{"formula": "PbCdSe2", "sg": "C2/m, no. 12", "case": "substitutional In on the Pb site (In_Pb) (site 1 of 2), substituted fraction x = 1/12", "xc": "TM", "remark": "doubtful: it includes the strain energy of another functional's geometry", "substitution energy [eV]": 0.48}
{"formula": "PdAgZn2", "sg": "Fm-3m", "case": "Cu substituting for Pd, 1 in 8", "xc": "PBEsol", "substitution energy [eV]": 1.01}
{"formula": "rock-salt InP", "sg": "Fm-3m", "case": "Ag substituting for In, 1 in 16", "xc": "HSE06", "substitution energy [eV]": 1.10}
{"formula": "cubic Ti3Sb", "case": "substitutional In on the Sb site (In_Sb), substituted fraction x = 1/8", "xc": "PBEsol", "substitution energy [eV]": 1.08}
{"formula": "HfTi2NbN4", "sg": "P4mm", "case": "C substituting for N (next to 1 Hf, 4 Nb and 1 Ti), 1 in 16", "xc": "r2SCAN", "remark": "doubtful", "substitution energy [eV]": 0.90}
{"formula": "Ca2Cu3Ge", "sg": "P63/mmc, no. 194", "case": "substitutional Ga on the Ge site (Ga_Ge), substituted fraction x = 1/6", "xc": "PET-MAD-S 1.6 (machine-learned potential)", "substitution energy [eV]": 0.37}
{"formula": "K2MoO3S", "sg": "P-1", "case": "Se substituting for S, 1 in 4", "xc": "AM05", "remark": "doubtful: it includes the strain energy of another functional's geometry", "substitution energy [eV]": 0.29}
{"formula": "SrBiNO5", "sg": "P1", "case": "Sn substituting for Bi, 1 in 4", "xc": "vdW-DF2", "remark": "doubtful: it includes the strain energy of another functional's geometry", "substitution energy [eV]": 0.41}
{"formula": "Cu2GeS3", "sg": "Imm2", "case": "Si substituting for Ge, 1 in 5", "xc": "r2SCAN+D3(BJ)-ATM", "remark": "doubtful: it includes the strain energy of another functional's geometry", "substitution energy [eV]": -0.81}
{"formula": "La5Pb3S", "sg": "P63/mcm, no. 193", "case": "substitutional Sb on the Pb site (Sb_Pb), substituted fraction x = 1/12", "xc": "PET-OMat-S (machine-learned potential)", "substitution energy [eV]": -1.10}
{"formula": "Hg2As3Br", "sg": "C2/c, no. 15", "case": "substitutional Al on the Hg site (Al_Hg), substituted fraction x = 1/12", "xc": "HSE06", "remark": "doubtful: it includes the strain energy of another functional's geometry", "substitution energy [eV]": -0.34}
{"formula": "Ta2Ti3C5", "sg": "R-3m", "case": "N substituting for C (next to 6 Ti), 1 in 20", "xc": "BEEF-vdW", "substitution energy [eV]": -1.70}